Computed values

| Compound | Symmetry | Functional | Result |
|---|---|---|---|
| GaAl4 | Cmcm | PBEsol | constant-volume pressure rise per kelvin at 300 K from DFT-PBEsol 5.07 MPa/K |
| H4 Ni4 Sc1 | I4/m, no. 87 | PBEsol | constant-volume pressure rise per kelvin at 300 K from DFT-PBEsol 7.18 MPa/K |
| B33 titanium nickelide | - | PBEsol | constant-volume pressure rise per kelvin at 300 K from DFT-PBEsol 4.81 MPa/K |
| C1 Ho3 Mg1 | Pm-3m, no. 221 | PBEsol | constant-volume pressure rise per kelvin at 300 K from DFT-PBEsol 1.67 MPa/K; abs((∂p/∂T)_V) (PBEsol, 300 K) 1.67 MPa/K |
| B1 Hf3 N1 | R-3m, no. 166 | PBEsol | constant-volume pressure rise per kelvin at 300 K from DFT-PBEsol 3.25 MPa/K; absolute value of the mean linear thermal expansion coefficient at 300 K (PBEsol) 6.1 ×10⁻⁶ K⁻¹ |
| O1 P1 Tc1 Th1 | P4/nmm, no. 129 | PBEsol | constant-volume pressure rise per kelvin at 300 K from DFT-PBEsol 3.46 MPa/K; absolute value of the mean linear thermal expansion coefficient at 300 K (PBEsol) 7.0 ×10⁻⁶ K⁻¹ |
| Mo1 P1 Zr1 | P-62m, no. 189 | PBEsol | constant-volume pressure rise per kelvin at 300 K from DFT-PBEsol 4.10 MPa/K |
| AlB2-type TaB2 | P6/mmm | PBEsol | constant-volume pressure rise per kelvin at 300 K from DFT-PBEsol 5.92 MPa/K; absolute value of the mean linear thermal expansion coefficient at 300 K (PBEsol) 6.4 ×10⁻⁶ K⁻¹ |
| Nb1 O6 Sr2 Ti1 | I4/m, no. 87 | PBEsol | constant-volume pressure rise per kelvin at 300 K from DFT-PBEsol 5.12 MPa/K; PBEsol-calculated average linear TEC mismatch with a 11 × 10⁻⁶ K⁻¹ target in the range 300–1000 K 0.2 ×10⁻⁶ K⁻¹ |
| Hf2BN | R-3m | PBEsol | constant-volume pressure rise per kelvin at 300 K from DFT-PBEsol 3.85 MPa/K; absolute value of the mean linear thermal expansion coefficient at 300 K (PBEsol) 5.6 ×10⁻⁶ K⁻¹ |
| B2 Os2 Pr1 | Fddd, no. 70 | PBEsol | constant-volume pressure rise per kelvin at 300 K from DFT-PBEsol 2.66 MPa/K; absolute value of the mean linear thermal expansion coefficient at 300 K (PBEsol) 4.4 ×10⁻⁶ K⁻¹ |
| AlB2-type hafnium diboride | - | PBEsol | constant-volume pressure rise per kelvin at 300 K from DFT-PBEsol 3.76 MPa/K; absolute value of the mean linear thermal expansion coefficient at 300 K (PBEsol) 4.9 ×10⁻⁶ K⁻¹ |
| Ca1 Pb3 Te4 | Pm-3m, no. 221 | PBEsol | constant-volume pressure rise per kelvin at 300 K from DFT-PBEsol 2.17 MPa/K |
| Zr2BN | R-3m | PBEsol | constant-volume pressure rise per kelvin at 300 K from DFT-PBEsol 3.51 MPa/K |
| C2 Nb1 Zr1 | R-3m, no. 166 | PBEsol | constant-volume pressure rise per kelvin at 300 K from DFT-PBEsol 4.60 MPa/K |